Calculations on Na on Zn's site next to interstitial Li in wurtzite ZnO [P63mc] (in its lowest form at each charge) with DD-r2SCAN (remark: not checked against measurements) yield a relaxation volume (charge 0) of 8.7 Å³, a slope of the formation energy with tensile biaxial strain in the (001) plane (charge 0) of -80 meV/% and a slope of the formation energy with tensile strain under uniaxial stress along [100] (charge 0) of -22 meV/%. With DD-r2SCAN, we obtain for Mn at the Al position in rhombohedral lanthanum aluminate (lowest-energy configuration for each charge state) (remark: rough, as the host's stress is far from linear; not checked against measurements) a relaxation volume (charge 0) of 6.2 Å³. Calculations on Y at the Ga position in CuAu-type InGaAs2 (chemically ordered alloy, most stable configuration at every charge state) with HSE06 (remark: not checked against measurements) yield a relaxation volume (charge 0) of 21.1 Å³, a slope of the formation energy with tensile biaxial strain in the (001) plane (charge 0) of -118 meV/% and a slope of the formation energy with tensile strain under uniaxial stress along [100] of the tetragonal cell (charge 0) of -58 meV/%. Calculations on Ni on Si's site in zinc-blende SiGe [F-43m] (an ordered alloy, in its lowest form at each charge) with HSE06 (remark: not checked against measurements) yield a relaxation volume (charge +1, Fermi level at the valence band top) of -4.2 Å³, a relaxation volume (charge +1, Fermi level at the conduction band bottom) of -7.0 Å³, a slope of the formation energy with tensile biaxial strain in the (001) plane (charge +1, Fermi level at the valence band top, minimum over orientations) of -11 meV/%, a slope of the formation energy with tensile biaxial strain in the (001) plane (charge +1, Fermi level at the valence band top, maximum over orientations) of 108 meV/%, a slope of the formation energy with tensile strain under uniaxial stress along [110] (charge +1, Fermi level at the valence band top, minimum over orientations) of -5 meV/% and a slope of the formation energy with tensile strain under uniaxial stress along [110] (charge +1, Fermi level at the valence band top, maximum over orientations) of 52 meV/%.